Simulation summary

According to r2SCAN+D3(BJ), the neutral antimony vacancy in Ga₄PAs₂Sb [Amm2] (32-atom cell, from the pure elements) has a formation energy of 2.40 eV. According to rev-vdW-DF2, a nanosheet of Zr₂SSe₃ [Pmn2₁] (4 layers) (remark: doubtful) has an E_vac − E_CBM of 5.44 eV. According to DFT (LDA), Cu4In4Te3SeS4 [P1] (remark: doubtful: it includes the strain energy of another functional's geometry) has a mixing enthalpy with respect to P1 CuInSeS and P1 CuInTeS of 4.362 meV atom⁻¹. At the r2SCAN+rVV10 level, a neutral W-on-Ni antisite in WMoRuNi [Pmmm] (32-atom cell) shows an electronic DOS in a window of about ±0.4 eV centered on the Fermi energy of 0.668 states/eV per atom. At the SG4 level, the (001) surface of B-Ta2O5 [C2/c] (10.7 Å film) shows an ionisation energy of 7.73 eV. According to DFT-r2SCAN, the (110) surface of Pt₇Sn₃ [C2/m] (7.6 Å film) has a calculated band gap of 0.00 eV. According to DFT-PBEsol, Sc₆Ru₃Ir₂ [Immm] has an E_f of -0.63 eV/atom. At the PBEsol+SOC level, the (001) surface of Ga₂Al [P4/mmm] (6.1 Å film) shows an electronic DOS in a window of about ±0.2 eV centered on the Fermi energy of 0.447 states/eV per atom. At the PBEsol+DMFT level, RuRh₃Al₄ [Pmmm] shows a highest long-lived on-site d-electron moment in the paramagnetic (PM) phase of 0.068 μ_B and an instantaneous d-shell moment (maximum over sites) of 1.354 μ_B. In the lab, undoped GeS2 (amorphous) shows an optical gap of 3.07 eV (298 K, Tauc gap). At the N12 level, gold incorporated on the germanium sublattice in GeS₂ [I4̄2d] (1 in 10) shows a calculated width of the largest electronic gap close to EF of 1.091 eV and a calculated HOMO-LUMO energy gap ΔEHL of 0.000 eV. According to DFT-r2SCAN, the (11-20) surface of Sc2TeSe [P-6m2] (9.7 Å film) has a vacuum work function of 3.31 eV. At the DFT-r2SCAN level, the (010) surface of Fe₅Si [Cmmm] (17.7 Å film) (remark: doubtful) shows a γ_surf of 2.76 J m-2.